{"formula": "tetragonal GeP", "sg": "I4mm", "case": "(110) surface plane, 10.0 Å thick", "xc": "BEEF-vdW", "work function [eV]": 4.53}